DFT results

According to PBEsol, trigonal Pb₃SSeTe(112̄0) [P3m1] (film thickness 6.4 Å) has an electron affinity of 4.0 eV.
According to PBE, trigonal Zn₂AsI(112̄0) [P3m1] (film thickness 8.3 Å) has an electron affinity of 3.5 eV.
According to PBE, the (11-20) surface of Mg2CdZnS4 [P3m1] (8.1 Å film) has an electron affinity of 3.7 eV.
At the HSE06 level, trigonal Sn₃SSeTe(112̄0) [P3m1] (film thickness 8.5 Å) shows an electron affinity of 3.5 eV.
At the RPBE level, a free-standing 2D crystal of Pd₂Pt₂Te₃SeS₄ (remark: doubtful) shows an electron affinity of 3.6 eV.
At the r2SCAN level, orthorhombic LaSO(110) [Cmce] (film thickness 10.7 Å) shows an electron affinity of 1.6 eV.
At the HSE06@PBE level, tetragonal BeZnO₂(110) [I4̄2d] (film thickness 9.1 Å) shows an electron affinity of 3.3 eV.
At the LDA level, the (010) surface of Cd5SeTe4 [R3m] (6.8 Å film) shows an electron affinity of 4.1 eV.
According to HSEsol, trigonal Al₃NPAs(112̄0) [P3m1] (film thickness 3.7 Å) has an electron affinity of 3.6 eV.
At the PBE level, CuPt-type Ga₂AsSb(112̄0) (film thickness 4.2 Å) shows an electron affinity of 3.8 eV.
At the PBEsol level, trigonal InAlAsP(112̄0) [P3m1] (film thickness 8.2 Å) shows an electron affinity of 3.7 eV.
In experiments on HfO2 (phase not stated), the electron affinity is 2.5 eV. At the rVV10 level, rutile hafnium oxide(001) (film thickness 9.6 Å) shows an electron affinity of 2.5 eV.
According to HSE06@PBE, a sheet of In2Ga2S3Te [Cm] (1 layer) has an electron affinity of 4.0 eV.
According to LDA, a sheet of Sb2STe2 [R3m] (1 layer) (remark: doubtful) has an electron affinity of 4.2 eV.
At the vdW-DF-cx level, rhombohedral In₂GaAl₂As₅(112̄0) [R3m] (film thickness 6.2 Å) shows an electron affinity of 4.6 eV.
According to PBEsol, the (11-20) surface of Al3NP2 [P3m1] (7.2 Å film) has an electron affinity of 4.0 eV.
According to LDA, a free-standing 2D crystal of monoclinic CaCdBr₄ [P2/m] (number of layers: 1) has an electron affinity of 4.3 eV.
At the LDA level, a sheet of InGaS2 [P63mc] (4 layers) (remark: doubtful) shows an electron affinity of 5.9 eV.
At the HSE06@PBE level, rhombohedral InAlS₃(101̄0) [R3̄] (film thickness 7.3 Å) shows an electron affinity of 4.7 eV.
At the PBE level, R8 silicon(101̄0) [R3̄] (6.1-Å-thick slab passivated with hydrogen) shows an electron affinity of 3.6 eV.
At the PBE level, monoclinic zinc metastannate(100) [C2/m] (film thickness 19.0 Å) shows an electron affinity of 5.5 eV.
According to rev-vdW-DF2, a free-standing 2D crystal of rhombohedral GeSb₂Se₂Te₂ [R3m] (2-layer) (remark: doubtful) has an electron affinity of 4.9 eV.
According to PBEsol, the (11-20) surface of Mg3HgSTe3 [P3m1] (4.5 Å film) has an electron affinity of 3.3 eV.
At the PW91 level, the (010) surface of Al6As2PSb3 [Cm] (18.7 Å film) shows an electron affinity of 4.3 eV.